DFT results

Formula  Case  Functional  Remark  Imaginary mode frequency of O, lowest of three, host atoms frozen [1/cm]  Vibrational wavenumber of O in the frozen host (intermediate of three modes) [1/cm]  Vibrational frequency ν_max of O (highest of 3 modes, fixed host) [1/cm]
additional O atom in a-TiB₂  in one cell, at the highest saddle of the easiest endless path, with nearby atoms B 1.45, Ti 1.95, Ti 2.06, Ti 2.43 Å away  r2SCAN  a learned potential made the glass  265  428  723